Computed values

We ran DD-PBE0 on HSE06 geometries on Fe on Ti's site in rutile TiO2 (space group P42/mnm) (charge -1, spin 5/2, about D2h symmetry, nucleus: O with 2 Ti at 1.90 to 1.92 Å and 1 Fe at 2.00 Å, 2.0 Å from the atom with the most spin, mean of 4 alike) and found that its ¹⁷O Fermi contact term is -10.5 MHz, its anisotropic part b of the ¹⁷O hyperfine interaction (A∥ = a_iso + 2b) is -2.17 MHz, its ¹⁷O quadrupole coupling constant is 1.66 MHz and its integrated spin magnetization in the atom's Voronoi volume is 0.116 electrons.
We ran r2SCAN on a B substitutional on Ga complexed with an As substitutional on N (B_{Ga}–As_{N}) in wurtzite GaN (space group P6_3mc) (charge +1, Cs symmetry, local vibrational mode: the highest of 7) and found that its kinetic energy distribution (KED) fraction for the B atom in the defect is 0.56, its fraction of the mode's kinetic energy on one N atom 1.57 Å from the defect B atom is 0.18, its kinetic energy distribution (KED) fraction for the more strongly contributing of 2 N atoms located 1.58 Å from the defect B is 0.07, its mode kinetic energy fraction on N at 1.58 Å from the defect B atom (lower value of 2 such neighbors) is 0.07 and its inclination to the c axis of the motion of the boron atom in the defect is 67 degrees.
We ran r2SCAN on a Zn atom (bonded to 4 O; 3.65 Å from the defect) at interstitial H (charge +1; as a hydroxyl; nearest metals Ga at 2.4 Å, Ga at 2.5 Å, Ga at 2.9 Å, Ga at 3.0 Å and Ga at 3.0 Å) in amorphous Ga-Zn oxide (Ga:Zn = 5:1) (remark: not checked against measurements; a learned potential made the glass; without the cell's charged background, about 0.2 eV higher per unit of positive charge; with the core hole its sign may differ) and found that its Zn 1s BE shift (initial state only) vs. mean Zn BE of the defect-free film is 0.22 eV and its change in the atom's initial-state Zn 1s binding energy on introducing the defect is 0.14 eV.
When a 6-atom Re cluster on monolayer h-BN (lowest form found, unreacted with the surface) is calculated with HSE06+D3(BJ)//r2SCAN+rVV10 (remark: the same calculation in r2SCAN+rVV10 missed its lab check), the binding energy per atom relative to isolated adatoms (positive = bound) is 3.35 eV, the binding energy per atom relative to free atoms (positive = bound) is 3.70 eV and the E_4 + E_2 − EN (adsorbed clusters, N the total number of atoms) is 7.59 eV.
We ran r2SCAN on a Zn atom (bonded to 3 O; to 4 O without the defect; 2.74 Å from the defect) at an O vacancy holding one H (charge +1; as H on metal; the missing O was bonded to 3 In and 1 Zn; nearest metals In at 2.2 Å, In at 2.3 Å, Zn at 2.7 Å, In at 2.7 Å and Zn at 3.6 Å) in amorphous In-Ga-Zn oxide (In:Ga:Zn = 10:1:1) (remark: such values missed their lab check; a learned potential made the glass) and found that its ⁶⁷Zn quadrupole coupling constant (C_Q) is 48.3 MHz and its EFG asymmetry parameter η is 0.24.
When the reaction TiCpCl3* → TiCpCl2* + Cl* on Si-terminated C54-TiSi2(111) precovered with 13.9 H per nm² (surface cell area 1.36 nm²) is calculated with r2SCAN+rVV10//rev-vdW-DF2 (remark: the same calculation in rev-vdW-DF2 missed its lab check on clean surfaces' barriers; the surface itself rearranges; may include a further rebuilding of the surface; it binds differently on the clean surface), the TS energy shift, covered minus clean surface, gas-referenced is 0.43 eV.
We ran PBEsol on the band of the bend of CH bonded to two C and Ru (mixed with the C-C stretch of CH bonded to two C and Ru; the 2nd highest in wavenumber of 5 such; 2 modes per cell) at the reacting site after the step Si-H* + Ru(EtCp)(dmpd) → Si-Ru(EtCp)* + Hdmpd (dmpd = 2,4-dimethylpentadienyl) on Si(100)-(2×1), with one H on each dimer atom (1.2 nm² cell) (remark: the product may have lower forms) and found that its intensity-weighted band centre (harmonic) is 1183 1/cm.
We ran transition-state theory on rev-vdW-DF2//r2SCAN+rVV10 on the ligand transfer F* + SiCl4 → Cl* + SiFCl3, which hands Cl to the added Zn atom (originally bonded to 5 F) on (110) surface of ZnF2 with one extra ZnF2 unit (1.65 nm² surface cell) (remark: r2SCAN+rVV10 missed its lab check on barriers; a barrierless path may exist) and found that its log10 r (r in s⁻¹ per free site) from the gas phase at 1 Torr, 350 °C is 4.4, its common logarithm of the elementary-step rate constant in s⁻¹ at 150 °C, referenced to the adsorbed state is 10.7, its common logarithm of the elementary-step rate constant in s⁻¹ at 250 °C, referenced to the adsorbed state is 11.0 and its common logarithm of the elementary-step rate constant in s⁻¹ at 350 °C, referenced to the adsorbed state is 11.1.